Computed values

CaHgO2 (space group R-3m) by HSE06+D3 → computed bandgap 3.8 eV
In2Se2S (space group I41md) by DFT-HSE06 → computed bandgap 2.3 eV
SrCa3O4 (space group Cmmm) by DD-r²SCANH with spin-orbit coupling → computed bandgap 6.4 eV
Ca1 F8 In2 (space group C2/m) by DFT-HSE06 → computed bandgap 6.9 eV